Relaxed structures from a DFT study of these cases:
- W on Zn's site with added H near the interface of amorphous Al2O3 on amorphous InGaZn4O7
- W on Zn's site near the interface of amorphous Al2O3 on amorphous InGaZn4O7

They can include metastable forms and reference structures, such as a clean host or a free molecule. Learned potentials proposed many of the starting structures, and made any amorphous part.

A periodic cell (Al52Ga11In11O155WZn43, charge -1, net moment 1 μB), relaxed in r2SCAN:
273
Lattice="11 0 0 0 11 0 0 0 25.5228" pbc="T T T"
Al 3.632 1.342 0.039
O 5.531 3.892 0.148
Zn 3.581 4.387 0.066
O 8.564 7.733 0.151
Zn 0.568 1.323 0.257
Al 10.691 4.558 0.357
Zn 2.214 6.995 0.439
Zn 5.085 8.62 0.402
Ga 6.64 0.482 0.531
Zn 10.502 7.878 0.478
O 7.009 9.712 0.586
In 7.555 5.782 0.684
O 3.202 8.852 0.789
Zn 8.61 2.285 1.444
O 2.99 5.591 1.436
O 5.998 7.186 1.416
O 3.956 1.858 1.69
O 10.406 1.527 1.823
O 6.863 1.354 2.126
O 7.73 3.955 2.051
O 10.854 4.45 2.134
O 0.88 7.589 2.067
In 7.742 8.425 2.147
In 5.68 3.177 2.303
Zn 4.464 6.498 2.401
O 8.658 6.55 2.508
Zn 1.355 5.657 2.604
Zn 2.364 8.903 2.663
Zn 10.716 10.881 2.829
O 9.543 9.326 2.984
O 1.676 10.688 2.993
Ga 3.054 0.954 3.063
Zn 0.315 2.755 3.185
O 4.861 4.852 3.336
Zn 10.525 7.676 3.536
In 8.923 4.796 3.633
O 3.807 7.909 3.611
O 6.969 9.581 3.674
O 2.153 2.433 3.787
O 4.423 10.962 3.791
Zn 6.347 0.598 3.854
O 5.438 2.462 4.447
Zn 5.229 9.018 4.44
O 1.928 5.479 4.466
Ga 8.666 10.009 4.649
O 10.162 3.342 4.705
In 3.393 3.849 4.717
O 10.295 0.16 4.805
Zn 5.738 5.783 4.821
O 0.973 8.425 4.807
O 9.924 6.362 5.004
Zn 2.619 7.289 5.07
Zn 1.066 10.38 5.242
O 7.551 5.02 5.266
O 7.683 0.451 5.368
O 6.373 7.423 5.541
Zn 4.381 0.69 5.651
In 0.333 4.833 5.772
Zn 9.429 1.627 5.886
Ga 8.147 6.869 5.899
O 8.918 8.689 5.929
O 2.524 0.354 6.13
O 4.666 4.704 6.096
In 6.463 3.287 6.195
O 5.038 9.833 6.224
In 10.824 8.035 6.57
O 1.887 3.619 6.651
O 3.305 7.772 6.803
Zn 6.656 10.84 6.932
Zn 1.517 1.703 6.965
O 5.452 1.508 7.126
O 8.189 2.485 7.166
Zn 5.371 8.16 7.18
Zn 2.973 9.699 7.317
O 0.581 6.242 7.426
O 0.871 9.613 7.388
O 10.722 1.531 7.58
O 8.651 6.795 7.735
Zn 4.669 5.165 7.961
O 6.221 4.068 8.248
Zn 2.369 6.848 8.174
Zn 9.67 2.912 8.501
Ga 1.967 3.886 8.507
O 5.568 6.81 8.524
O 6.768 9.686 8.47
Zn 4.221 1.273 8.595
Zn 0.058 10.881 8.59
Zn 6.929 2.352 8.798
Zn 10.192 5.748 8.845
Zn 7.269 5.641 8.85
O 3.861 10.386 8.947
O 2.564 2.195 8.963
In 8.356 8.486 9.043
O 3.11 5.175 9.138
O 0.377 4.065 9.383
O 8.771 4.491 9.379
O 9.508 10.138 9.658
O 2.324 7.824 9.784
O 5.606 1.497 10.046
O 8.543 2.051 10.071
Zn 5.673 10.296 10.065
O 10.339 7.177 10.192
O 1.125 0.009 10.259
O 7.489 7.147 10.418
Zn 5.503 7.38 10.351
Ga 8.503 0.354 10.738
In 2.817 9.678 10.662
Ga 1.003 7.327 10.904
In 2.083 1.756 10.989
Ga 8.386 3.692 11.088
Zn 3.478 5.17 11.125
O 4.72 8.917 11.245
Zn 0.313 4.432 11.303
Zn 10.755 9.964 11.327
O 6.581 3.961 11.355
O 7.093 10.466 11.403
Ga 5.342 2.599 11.48
O 3.627 3.289 11.738
Zn 8.921 6.98 11.713
O 3.356 0.357 11.911
O 9.541 4.963 11.874
O 1.64 5.842 11.92
O 4.906 6.224 11.899
O 1.141 8.795 12.017
O 0.557 2.671 12.126
O 9.671 0.305 12.174
Zn 6.423 5.372 12.733
O 9.359 8.622 12.713
O 8.38 2.588 12.912
Zn 4.764 7.918 12.933
Ga 10.065 1.858 13.045
Zn 7.771 9.68 13.016
O 5.456 1.798 13.331
Al 3.999 0.628 13.483
O 7.953 6.306 13.62
Al 1.957 6.177 13.703
Zn 0.001 8.595 13.668
Zn 9.533 5.264 13.807
O 3.037 7.563 13.863
Zn 1.326 2.779 14.052
O 2.466 4.511 14.128
O 6.304 8.416 14.113
O 3.063 1.896 14.232
Ga 7.111 2.374 14.236
W 4.268 3.534 14.26
O 6.369 4.141 14.297
O 0.308 6.691 14.291
O 0.08 1.253 14.413
O 10.466 3.801 14.449
O 4.178 10.102 14.416
O 7.2 10.741 14.626
O 1.247 9.643 14.811
Al 2.864 8.94 14.941
Al 7.518 7.37 14.984
Al 5.793 9.81 15.273
Al 0.349 10.995 15.534
O 4.384 5.193 15.659
O 7.946 1.892 15.847
O 5.252 2.893 15.93
O 9.002 7.767 15.912
Al 8.156 0.17 16.027
Al 6.112 4.701 16.029
O 9.723 10.376 15.976
Al 10.698 3.781 16.146
Al 2.727 4.456 16.103
Al 0.307 6.718 16.09
O 1.958 6.084 16.186
O 6.64 6.411 16.16
O 1.405 3.252 16.261
O 5.346 0.079 16.629
O 3.22 8.392 16.582
O 10.242 5.449 16.704
O 6.475 8.902 16.685
O 0.968 0.531 17.01
O 7.577 4.217 16.992
Al 9.732 8.922 16.99
O 0.371 8.216 17.071
Al 4.984 1.708 17.171
O 9.894 2.883 17.341
Al 3.409 6.449 17.4
Al 1.657 1.988 17.517
Al 8.035 2.553 17.578
Al 8.717 5.38 17.659
Al 6.404 7.412 17.726
Al 1.964 8.675 17.843
O 7.758 10.998 17.774
O 3.357 1.562 17.897
O 3.137 4.632 17.868
Al 6.123 10.192 18.018
O 6.257 2.375 18.256
O 5.004 6.438 18.289
O 7.777 6.587 18.542
O 2.441 7.207 18.652
O 9.502 9.419 18.682
O 2.269 10.062 18.837
O 1.161 2.901 18.941
O 5.872 8.743 19.032
O 8.82 1.893 19.152
Al 10.25 3.053 19.168
O 9.227 4.583 19.199
Al 8.961 0.128 19.271
O 5.143 0.153 19.345
Al 3.376 0.38 19.263
Al 2.556 4.156 19.479
Al 5.787 3.094 19.772
O 1.162 5.266 20.048
Al 5.196 5.929 20.008
O 3.98 3.074 20.095
O 6.473 4.704 20.053
O 0.753 8.411 20.139
Al 10.026 8.514 20.086
Al 8.17 5.634 20.199
O 10.706 0.242 20.263
Al 2.031 6.948 20.35
Al 1.22 10.143 20.437
O 9.31 7.02 20.464
O 3.586 5.559 20.586
Al 5.019 8.63 20.582
O 7.766 10.76 20.567
O 2.481 0.422 20.8
Al 6.136 0.342 20.932
O 10.589 3.002 20.968
O 3.297 8.326 20.987
O 5.858 7.138 21.141
O 5.935 2.072 21.188
Al 0.616 4.351 21.435
Al 10.77 1.399 21.698
O 9.562 9.193 21.662
O 5.299 9.961 21.665
Al 4.253 2.625 21.866
O 2.239 3.736 22.029
O 8.392 5.554 22.043
O 1.846 6.606 22.136
Al 9.044 7.298 22.205
Al 8.418 10.454 22.249
O 0.966 10.072 22.364
O 9.243 1.107 22.523
Al 3.312 5.318 22.51
Al 2.37 0.311 22.61
O 3.987 1.127 22.77
O 4.742 4.087 22.79
Al 2.983 8.053 22.768
O 1.096 1.613 22.934
O 6.842 0.307 22.966
O 10.808 4.798 22.955
O 7.631 7.97 22.968
O 4.231 6.815 23.126
Al 5.991 7.209 23.075
O 10.462 7.478 23.265
O 7.57 3.367 23.376
Al 8.974 4.569 23.353
Al 10.633 9.296 23.398
Al 5.073 10.53 23.407
O 3.271 9.82 23.484
Al 7.905 1.647 23.556
Al 0.843 6.336 23.68
Al 1.672 3.253 23.79
O 8.973 9.933 23.91
Al 6.057 4.213 23.995
O 2.294 5.07 24.073
O 5.757 8.845 24.1
O 6.564 5.876 24.175
O 1.959 7.837 24.233
Al 7.704 8.874 24.572
O 3.074 2.736 24.732
Al 2.126 9.557 25.023
O 5.054 0.389 25.08
O 0.427 3.148 25.11
O 9.086 4.709 25.122
O 0.309 9.507 25.092
O 7.999 1.46 25.275
O 2.18 0.327 25.432
O 0.344 6.126 25.424

A periodic cell (Al52Ga11In11O155WZn43, charge +4), relaxed in r2SCAN:
273
Lattice="11 0 0 0 11 0 0 0 25.5228" pbc="T T T"
O 2.171 0.336 0.021
Al 3.616 1.362 0.079
Zn 3.562 4.404 0.063
Zn 0.55 1.342 0.235
O 5.534 3.942 0.173
O 8.534 7.725 0.178
Al 10.678 4.577 0.375
Zn 2.22 6.991 0.423
Zn 10.492 7.902 0.418
Zn 5.08 8.652 0.406
Ga 6.637 0.498 0.529
O 6.982 9.725 0.599
In 7.525 5.797 0.654
O 3.202 8.854 0.813
Zn 8.605 2.337 1.409
O 6.014 7.187 1.436
O 2.974 5.595 1.459
O 3.918 1.916 1.736
O 10.401 1.583 1.849
O 6.848 1.396 2.128
O 7.748 4.01 2.083
O 0.877 7.605 2.055
In 7.729 8.447 2.135
O 10.831 4.483 2.175
In 5.688 3.209 2.26
Zn 4.447 6.53 2.366
Zn 1.341 5.706 2.601
O 8.751 6.649 2.634
Zn 2.335 8.902 2.65
Zn 10.683 10.915 2.797
O 9.51 9.389 2.97
Ga 3.021 0.965 3.07
O 1.645 10.695 3.055
Zn 0.321 2.786 3.18
O 4.891 4.885 3.309
Zn 10.452 7.675 3.444
In 8.959 4.828 3.644
O 3.79 7.903 3.628
O 6.926 9.58 3.669
Zn 6.3 0.592 3.811
O 4.389 10.988 3.815
O 2.126 2.421 3.894
Zn 5.191 9.039 4.422
O 5.363 2.498 4.456
O 1.943 5.45 4.472
In 3.455 3.868 4.616
Ga 8.626 10.024 4.614
O 0.948 8.366 4.738
O 10.268 0.181 4.806
O 10.206 3.379 4.753
Zn 5.726 5.833 4.789
O 9.958 6.321 5.106
Zn 2.616 7.286 5.076
O 7.541 5.056 5.248
Zn 1.047 10.316 5.151
O 7.62 0.455 5.343
O 6.346 7.434 5.58
Zn 4.321 0.701 5.665
Zn 9.353 1.615 5.824
In 0.393 4.841 5.793
Ga 8.125 6.888 5.88
O 8.9 8.686 5.864
O 2.458 0.336 6.129
In 6.402 3.337 6.149
O 4.622 4.754 6.072
O 4.959 9.825 6.221
In 10.792 7.954 6.475
Zn 1.358 1.733 6.656
O 1.81 3.598 6.788
O 3.25 7.735 6.848
Zn 6.559 10.865 6.883
O 8.129 2.5 7.075
O 5.338 1.542 7.174
Zn 5.285 8.152 7.164
O 0.83 9.513 7.297
Zn 2.916 9.693 7.307
O 10.684 1.533 7.546
O 0.608 6.234 7.459
O 8.688 6.894 7.722
Zn 4.66 5.191 7.946
O 6.229 4.108 8.207
Zn 2.361 6.82 8.253
Zn 9.61 2.923 8.377
Zn 10.971 10.8 8.404
O 6.715 9.792 8.47
Zn 4.063 1.24 8.646
Ga 1.946 3.748 8.648
O 5.589 6.848 8.55
Zn 6.833 2.314 8.667
Zn 7.283 5.7 8.727
Zn 10.306 5.805 8.907
In 8.274 8.569 8.937
O 3.865 10.327 8.928
O 3.134 5.074 9.15
O 8.829 4.589 9.186
O 2.523 2.158 9.329
O 0.366 4.052 9.5
O 9.458 10.151 9.581
O 5.567 1.519 10.01
O 8.479 2.134 9.951
O 2.609 7.559 10.015
O 1.106 10.612 10.002
Zn 5.771 10.431 10.096
O 10.519 7.129 10.335
Zn 5.608 7.538 10.342
O 7.584 7.239 10.419
In 2.892 9.618 10.646
Ga 8.674 0.487 10.727
Ga 8.478 3.809 10.839
In 1.429 1.386 10.964
Zn 3.537 5.549 11.014
Ga 1.159 7.265 11.085
Zn 10.688 9.771 11.213
O 6.73 4.034 11.295
O 4.852 9.088 11.312
Ga 5.62 2.593 11.442
Zn 0.427 4.454 11.402
O 7.248 10.655 11.442
O 10.22 0.711 11.725
Zn 9.019 7.054 11.7
O 9.571 4.883 11.867
O 5.039 6.356 11.87
O 3.018 0.369 11.969
O 1.783 5.777 12.096
O 1.23 8.806 12.059
O 0.742 2.782 12.317
O 4.207 3.666 12.277
Zn 6.595 5.492 12.596
O 9.444 8.799 12.633
Zn 4.795 7.986 12.947
Zn 7.687 9.603 12.949
O 8.242 2.236 13.015
O 5.429 1.642 13.096
Ga 10.047 1.981 13.157
Al 3.974 0.51 13.378
O 8.024 6.35 13.644
Zn 0.07 8.607 13.658
Zn 9.58 5.249 13.803
Al 2.038 6.134 13.913
O 3.144 7.517 13.931
W 4.385 3.384 14.104
O 6.107 4.239 14.114
O 6.411 8.476 14.074
Zn 1.412 2.57 14.161
O 2.708 4.408 14.239
O 0.284 6.651 14.241
Ga 7.07 1.749 14.328
O 0.107 1.107 14.364
O 3.261 1.855 14.357
O 10.374 3.66 14.423
O 4.21 10.049 14.395
O 7.172 10.82 14.668
O 1.281 9.577 14.867
Al 2.898 8.9 14.999
Al 7.514 7.382 15.053
Al 5.81 9.782 15.315
O 5.524 2.307 15.445
Al 0.311 10.897 15.563
O 8.112 1.782 15.932
O 4.413 4.384 15.877
Al 6.223 4.684 15.916
O 2 6.117 15.978
O 6.392 6.416 16.031
Al 0.235 6.736 16.048
O 9.064 7.561 15.984
O 9.692 10.213 15.96
Al 10.681 3.698 16.122
Al 8.188 0.071 16.157
O 1.435 3.191 16.201
Al 2.649 4.481 16.24
O 6.664 8.842 16.623
O 10.344 5.366 16.684
O 3.218 8.364 16.657
O 5.314 10.92 16.685
O 7.691 4.236 16.8
O 0.914 0.517 17.006
Al 5.018 1.616 17.046
O 0.366 8.189 17.076
Al 9.698 8.817 17.061
O 9.955 2.851 17.383
Al 1.633 1.947 17.549
Al 3.347 6.578 17.543
Al 8.086 2.567 17.556
Al 8.792 5.385 17.626
Al 6.36 7.396 17.721
O 3.384 1.585 17.792
O 2.956 4.803 17.927
Al 1.902 8.75 17.895
O 7.731 10.962 17.857
O 6.202 2.491 18.074
Al 6.129 10.192 18.114
O 4.965 6.422 18.291
O 7.766 6.566 18.43
O 2.337 7.282 18.712
O 9.496 9.427 18.7
O 2.265 10.146 18.84
O 1.177 2.909 18.944
O 5.79 8.712 18.989
O 8.763 1.922 19.155
Al 10.247 3.05 19.203
O 9.209 4.582 19.168
Al 8.956 0.153 19.328
Al 3.395 0.459 19.275
O 5.162 0.206 19.355
Al 2.509 4.196 19.561
Al 5.768 3.093 19.687
O 6.459 4.708 19.997
Al 5.167 5.918 20.034
O 3.962 3.078 20.051
O 1.095 5.301 20.089
Al 9.996 8.542 20.12
Al 8.148 5.624 20.187
O 0.722 8.472 20.155
O 10.677 0.288 20.261
Al 1.954 6.991 20.405
O 9.225 7.061 20.441
Al 1.201 10.203 20.449
O 3.548 5.565 20.593
Al 4.979 8.634 20.595
O 7.749 10.755 20.593
O 2.466 0.489 20.798
Al 6.137 0.371 20.99
O 10.575 3.01 20.988
O 3.26 8.346 21.008
O 5.946 2.114 21.132
O 5.835 7.145 21.133
Al 0.572 4.374 21.474
Al 10.765 1.409 21.739
O 9.554 9.212 21.693
O 5.279 9.969 21.665
Al 4.281 2.646 21.84
O 2.212 3.771 22.024
O 8.394 5.546 22.03
O 1.819 6.63 22.169
Al 9.016 7.298 22.21
Al 8.397 10.462 22.276
O 0.94 10.138 22.36
O 9.232 1.112 22.546
Al 3.289 5.336 22.524
Al 2.372 0.352 22.606
O 4.007 1.149 22.749
O 4.728 4.107 22.784
Al 2.967 8.079 22.794
O 6.811 0.345 22.96
O 1.094 1.642 22.977
O 10.784 4.809 23.001
O 7.61 7.974 22.976
O 4.212 6.835 23.136
Al 5.969 7.225 23.077
O 10.435 7.495 23.282
O 7.55 3.383 23.396
Al 8.951 4.58 23.37
Al 10.612 9.326 23.393
Al 5.048 10.556 23.416
O 3.242 9.864 23.51
Al 7.894 1.667 23.562
Al 0.815 6.353 23.698
Al 1.669 3.271 23.806
O 8.941 9.943 23.937
Al 6.038 4.228 23.991
O 2.285 5.086 24.095
O 5.74 8.867 24.108
O 6.552 5.889 24.175
O 1.937 7.868 24.256
Al 7.678 8.875 24.577
O 3.077 2.743 24.742
O 5.038 0.418 25.107
O 0.29 9.548 25.095
Al 2.113 9.585 25.05
O 0.432 3.172 25.15
O 9.063 4.71 25.155
O 7.997 1.475 25.286
O 0.329 6.141 25.446

A periodic cell (Al52Ga11In11O155WZn43), relaxed in r2SCAN:
273
Lattice="11 0 0 0 11 0 0 0 25.5228" pbc="T T T"
Al 3.602 1.354 0.052
Zn 3.537 4.382 0.068
Zn 0.531 1.317 0.228
O 5.49 3.882 0.165
O 8.545 7.74 0.175
Al 10.673 4.559 0.357
Zn 2.195 6.986 0.445
Zn 5.067 8.636 0.412
Ga 6.625 0.498 0.527
Zn 10.492 7.887 0.459
O 6.997 9.73 0.592
In 7.55 5.795 0.69
O 3.191 8.853 0.818
Zn 8.591 2.314 1.438
O 5.991 7.188 1.432
O 2.961 5.581 1.452
O 3.892 1.891 1.707
O 10.384 1.539 1.817
O 6.833 1.378 2.125
O 7.711 3.984 2.064
O 10.836 4.448 2.141
O 0.863 7.572 2.053
In 7.721 8.431 2.136
In 5.651 3.193 2.284
Zn 4.439 6.502 2.383
Zn 1.337 5.658 2.629
O 8.695 6.581 2.562
Zn 2.323 8.869 2.684
Zn 10.68 10.876 2.785
O 9.514 9.329 2.958
O 1.635 10.667 3.003
Ga 3.005 0.94 3.054
Zn 0.305 2.754 3.167
O 4.845 4.865 3.335
Zn 10.456 7.63 3.476
In 8.925 4.791 3.644
O 3.773 7.872 3.637
O 6.927 9.569 3.66
Zn 6.296 0.584 3.82
O 4.388 10.953 3.761
O 2.109 2.391 3.867
O 5.366 2.477 4.424
Zn 5.195 8.997 4.42
O 1.909 5.423 4.495
Ga 8.627 10.002 4.614
O 10.16 3.327 4.706
In 3.407 3.833 4.698
O 0.951 8.335 4.737
O 10.252 0.148 4.768
Zn 5.692 5.818 4.813
O 9.931 6.314 5.056
Zn 2.604 7.239 5.106
O 7.514 5.046 5.241
Zn 1.009 10.282 5.177
O 7.623 0.436 5.339
Zn 4.304 0.664 5.617
O 6.329 7.434 5.569
Zn 9.364 1.621 5.785
In 0.346 4.779 5.836
Ga 8.107 6.873 5.877
O 8.892 8.671 5.867
O 2.456 0.3 6.088
In 6.394 3.316 6.145
O 4.639 4.726 6.105
O 4.941 9.802 6.191
In 10.782 7.913 6.494
Zn 1.378 1.713 6.644
O 1.914 3.565 6.749
O 3.253 7.694 6.87
Zn 6.543 10.833 6.863
O 8.16 2.52 7.043
O 5.337 1.512 7.09
Zn 5.295 8.153 7.197
O 0.811 9.521 7.237
Zn 2.895 9.652 7.281
O 10.685 1.513 7.487
O 0.602 6.212 7.489
O 8.68 6.852 7.706
Zn 4.664 5.141 7.994
O 6.234 4.05 8.246
Zn 2.37 6.763 8.287
Zn 9.672 2.949 8.353
O 6.673 9.689 8.408
Zn 10.943 10.789 8.371
Zn 4.074 1.174 8.567
Zn 6.929 2.253 8.604
Ga 1.998 3.7 8.629
O 5.593 6.803 8.551
Zn 7.292 5.664 8.742
In 8.278 8.54 8.924
O 3.87 10.265 8.885
Zn 10.322 5.778 8.958
O 8.835 4.571 9.218
O 3.148 5.024 9.214
O 2.556 2.095 9.296
O 0.387 3.965 9.455
O 9.454 10.134 9.569
O 5.639 1.406 9.841
O 8.528 2.091 9.912
O 1.097 10.587 9.936
O 2.556 7.546 10.014
Zn 5.788 10.347 10.073
Zn 5.577 7.481 10.35
O 7.579 7.223 10.415
O 10.535 7.027 10.453
In 2.871 9.566 10.596
Ga 8.721 0.479 10.757
In 1.415 1.357 10.938
Ga 8.502 3.729 10.856
Ga 5.585 2.506 11.244
Zn 3.573 5.269 11.164
Ga 1.2 7.19 11.183
Zn 10.713 9.758 11.181
O 4.842 9.051 11.319
O 6.763 3.917 11.363
Zn 0.482 4.395 11.365
O 7.273 10.621 11.387
O 10.288 0.74 11.716
Zn 8.991 7.147 11.729
O 2.927 0.254 11.924
O 9.64 4.701 11.881
O 5.04 6.315 11.863
O 1.219 8.796 12.048
O 4.208 3.518 12.063
O 1.817 5.685 12.163
O 0.867 2.773 12.337
Zn 6.594 5.447 12.588
O 9.428 8.892 12.63
O 5.369 1.447 12.811
O 8.336 2.171 13.039
Zn 4.772 7.923 12.977
Zn 7.677 9.7 12.987
Ga 10.161 2.057 13.185
Al 3.942 0.398 13.277
O 8.079 6.347 13.535
Zn 9.701 5.287 13.733
Zn 0.062 8.66 13.652
W 4.618 3.135 13.907
O 3.073 7.488 13.91
Al 2.06 6.017 14.015
O 0.213 6.72 14.138
O 6.435 8.485 14.093
Zn 1.592 2.646 14.205
O 5.822 4.549 14.229
O 3.384 1.715 14.341
Ga 7.025 1.895 14.309
O 2.965 4.325 14.306
O 0.248 1.171 14.357
O 10.487 3.714 14.434
O 4.2 9.984 14.355
O 7.176 10.858 14.658
Al 7.624 7.39 14.934
O 1.275 9.61 14.881
Al 2.871 8.861 14.983
Al 5.774 9.863 15.291
Al 0.373 10.983 15.571
O 9.112 7.825 15.824
O 1.713 5.867 15.853
O 7.982 1.862 15.969
Al 0.144 6.753 15.961
O 9.728 10.387 15.994
Al 8.17 0.162 16.141
O 4.615 3.279 16.083
Al 10.808 3.851 16.135
Al 5.896 4.95 16.052
O 4.303 5.754 16.105
O 1.532 3.228 16.238
Al 2.974 4.46 16.19
O 6.776 6.515 16.178
O 5.324 0.204 16.593
O 10.11 5.473 16.587
O 3.195 8.371 16.631
O 6.373 8.971 16.706
O 7.408 4.255 16.906
Al 9.774 8.935 17.012
O 0.911 0.556 17.061
Al 4.877 1.84 17.119
O 0.372 8.165 17.067
O 9.928 2.983 17.31
Al 3.575 6.499 17.537
Al 1.627 2.006 17.555
Al 8.016 2.651 17.564
Al 8.597 5.398 17.565
Al 6.435 7.509 17.802
O 7.729 10.923 17.835
O 3.313 1.569 17.934
Al 1.934 8.648 17.871
O 3.052 4.731 17.968
Al 6.058 10.272 18.036
O 6.191 2.426 18.2
O 5.09 6.533 18.482
O 7.812 6.646 18.544
O 2.439 7.198 18.675
O 9.529 9.422 18.694
O 2.242 10.058 18.843
O 1.127 2.936 18.96
O 8.814 1.899 19.077
Al 10.227 3.088 19.136
O 9.133 4.572 19.114
O 5.921 8.825 19.085
Al 8.947 0.136 19.281
Al 3.345 0.38 19.273
O 5.108 0.187 19.364
Al 2.515 4.183 19.548
Al 5.76 3.106 19.753
O 3.962 3.098 20.12
O 6.474 4.702 20.082
O 1.119 5.304 20.084
Al 5.205 5.926 20.139
O 0.747 8.42 20.148
Al 10.019 8.501 20.098
Al 8.175 5.639 20.182
O 10.679 0.264 20.279
Al 2.015 6.964 20.377
Al 1.191 10.157 20.443
O 9.341 6.993 20.486
O 3.568 5.572 20.649
Al 5.025 8.64 20.605
O 7.762 10.801 20.59
O 2.452 0.431 20.806
Al 6.121 0.353 20.937
O 10.525 3.041 20.957
O 3.301 8.329 21.008
O 5.934 2.086 21.177
O 5.864 7.166 21.214
Al 0.555 4.38 21.45
Al 10.739 1.438 21.692
O 9.53 9.19 21.665
O 5.289 9.979 21.682
Al 4.272 2.625 21.87
O 2.178 3.767 22.032
O 8.36 5.557 22.044
O 1.825 6.636 22.165
Al 9.025 7.299 22.219
Al 8.411 10.478 22.259
O 0.952 10.068 22.372
O 9.229 1.132 22.541
Al 3.277 5.328 22.537
Al 2.349 0.317 22.61
O 3.974 1.133 22.77
O 4.713 4.09 22.811
Al 2.97 8.064 22.79
O 1.069 1.62 22.931
O 6.827 0.323 22.991
O 10.765 4.817 22.977
O 7.626 7.957 23.016
Al 5.973 7.221 23.119
O 4.21 6.819 23.171
O 10.439 7.494 23.289
O 7.536 3.379 23.397
Al 8.935 4.582 23.364
Al 10.621 9.308 23.405
Al 5.055 10.548 23.418
O 3.252 9.835 23.506
Al 7.887 1.664 23.567
Al 0.816 6.35 23.693
Al 1.641 3.256 23.782
O 8.964 9.948 23.919
Al 6.026 4.217 24.016
O 2.263 5.075 24.092
O 5.741 8.861 24.118
O 6.542 5.875 24.213
O 1.939 7.851 24.261
Al 7.696 8.89 24.583
O 3.041 2.734 24.726
Al 2.113 9.564 25.046
O 5.03 0.408 25.099
O 0.398 3.147 25.109
O 9.059 4.708 25.14
O 0.291 9.528 25.107
O 7.99 1.475 25.287
O 0.317 6.127 25.432
O 2.159 0.33 25.468
